Calculated properties

Task: estimate the SCAN result for rubidium lead bromide (RbPbBr3) [#62] (on the lattice of CsPbBr3).
Answer: hole mass (harmonic mean over directions) 1.873 m_e

Q: What does HSEsol give for C3H5N9 [#2] (-3% biaxial strain in the (001) plane) (remark: doubtful)?
A: The hole mass (harmonic mean over directions) is 4.845 m_e.

Q: What does LDA give for CsSrCaO6I [#146]?
A: The hole mass (harmonic mean over directions) is 3.388 m_e.

Q: What does r2SCAN give for BaLiBi [P63/mmc]?
A: The hole mass (harmonic mean over directions) is 0.194 m_e, the shear modulus (Hill average) is 23.28 GPa, the Young's modulus (Hill average) is 55.12 GPa, the elastic constant C11 is 64.95 GPa and the elastic constant C12 is 11.09 GPa.

Q: What does MS-PBEl give for Mg3ZnSeS2Te [#5]?
A: The hole mass (harmonic mean over directions) is 0.661 m_e.

Task: estimate the rSCAN result for KNaMnH6 [F-43m] (remark: doubtful).
Answer: hole mass (harmonic mean over directions) 1.893 m_e

Q: What does r²SCAN+D3(BJ) give for Ba4Hf3Se10 [#139]?
A: The hole mass (harmonic mean over directions) is 0.666 m_e.

Q: What does SCAN+rVV10 give for Hg2Mg3S4Se [#160] (+3% shear strain between [11-20] and [0001])?
A: The hole mass (harmonic mean over directions) is 0.322 m_e.

Q: What does r2SCAN give for AgAlTiO4 [I-4]?
A: The hole mass (harmonic mean over directions) is 3.973 m_e.

Task: estimate the vdW-DF result for scandium oxyfluoride (ScOF) [#59] (remark: doubtful).
Answer: hole mass (harmonic mean over directions) 1.348 m_e

Q: What does rVV10 give for C50H48N6O2 [#2] (remark: doubtful)?
A: The hole mass (harmonic mean over directions) is 6.256 m_e.

Task: estimate the PBEsol result for Ni3ZnO7 [#148] (remark: doubtful).
Answer: hole mass (harmonic mean over directions) 5.407 m_e

Q: What does PBEsol give for In4AlP2Sb3 [#5] (+5.4% shear strain between [001] and [010]) (remark: doubtful: the gap is so narrow that the bands may be inverted)?
A: The hole mass (harmonic mean over directions) is 0.087 m_e.

Q: What does PBEsol give for CsSrH3 [#221]?
A: The hole mass (harmonic mean over directions) is 0.778 m_e, the shear modulus (Hill average) is 15.42 GPa, the Young's modulus (Hill average) is 37.14 GPa, the elastic constant C11 is 48.19 GPa and the elastic constant C12 is 7.31 GPa.

Q: What does PBEsol give for LiH3N3C3Se3Cl [#160]?
A: The hole mass (harmonic mean over directions) is 1.021 m_e.

Task: estimate the PBEsol result for orthorhombic bismuth(III) selenide [#62] (+2.25% shear strain between [010] and [001]) (remark: doubtful).
Answer: hole mass (harmonic mean over directions) 0.313 m_e
Experimentally, unstrained Bi2Se3 (R-3m) has a hole mass of 0.12 m_e.

Q: What does PBEsol give for Li8SnGeO8 [#38] (+1.5% shear strain between [010] and [001])?
A: The hole mass (harmonic mean over directions) is 1.501 m_e, the median energy of the optical transitions is 9.076 eV, the energy relative to the unstrained cell is 0.290 meV/atom and the shear stress is 0.616 GPa.

Q: What does LAK give for Ga2SeSTe [#9] (remark: doubtful)?
A: The hole mass (harmonic mean over directions) is 1.804 m_e.

Task: estimate the r2SCAN result for In2SeS [#11].
Answer: hole mass (harmonic mean over directions) 0.287 m_e

Task: estimate the r2SCAN result for barium zirconate (BaZrO3) [#140] (remark: doubtful).
Answer: hole mass (harmonic mean over directions) 1.327 m_e

Q: What does r2SCAN give for NaLi2Rh3S6 [#148] (+1.6% uniaxial strain along [0001])?
A: The hole mass (harmonic mean over directions) is 1.358 m_e, the energy relative to the unstrained cell is 1.046 meV/atom and the uniaxial stress, positive in tension is 1.261 GPa.

Task: estimate the LDA result for C34H44 [P-1] (at 4.5 GPa) (remark: doubtful).
Answer: hole mass (harmonic mean over directions) 3.377 m_e

Task: estimate the WC result for Ca2BiSbO6 [#148] (remark: doubtful).
Answer: hole mass (harmonic mean over directions) 1.745 m_e

Q: What does PBEsol give for Pb3Mg2Se2Te3 [#71]?
A: The hole mass (harmonic mean over directions) is 0.287 m_e.

Task: estimate the MVS result for Sn3Si2GeN8 [#8] (at 5 GPa).
Answer: hole mass (harmonic mean over directions) 0.720 m_e

Task: estimate the HSEsol result for SiGeO4 [#82] (+3.6% shear strain between [100] and [001]) (remark: doubtful).
Answer: hole mass (harmonic mean over directions) 5.602 m_e

Q: What does vdW-DF-C09 give for chalcopyrite AgGaS2 [I-42d] (+3.6% biaxial strain in the (100) plane)?
A: The hole mass (harmonic mean over directions) is 0.371 m_e, the energy relative to the unstrained cell is 8.494 meV/atom and the mean in-plane stress, positive in tension is 1.750 GPa.

Task: estimate the r2SCAN result for Mg2GeO4 [I4/mmm] (at 16 GPa).
Answer: hole mass (harmonic mean over directions) 1.193 m_e

Task: estimate the r2SCAN result for PbSb2O6 [P-31m] (-4.5% biaxial strain in the (0001) plane).
Answer: hole mass (harmonic mean over directions) 0.612 m_e, energy relative to the unstrained cell 56.96 meV/atom and mean in-plane stress, positive in tension -13.95 GPa

Task: estimate the r2SCAN result for Ga2Al3P5 [R3m] (+3.6% uniaxial strain along [11-20]).
Answer: hole mass (harmonic mean over directions) 0.316 m_e, energy relative to the unstrained cell 10.87 meV/atom and uniaxial stress, positive in tension 4.725 GPa

Q: What does r2SCAN give for RbKAg2Te2 [#164]?
A: The hole mass (harmonic mean over directions) is 0.182 m_e.

Q: What does r2SCAN give for ScTlS2O8 [#164] (remark: doubtful)?
A: The hole mass (harmonic mean over directions) is 3.072 m_e.